Computed values

Crystal  Symmetry  Case  Method  Remark  Result
Sc<sub>2</sub>InN<sub>3</sub>  P-3m1  -  PBE  -  mean electronic dielectric constant ε<sub>∞</sub> 9.396; direction-averaged n(0) 3.065; n<sub>e</sub> − n<sub>o</sub> -0.065
GaAlPAs  P3m1  +1% isotropic strain within the (0001) plane  PBEsol  doubtful  mean electronic dielectric constant ε<sub>∞</sub> 10.61; direction-averaged n(0) 3.257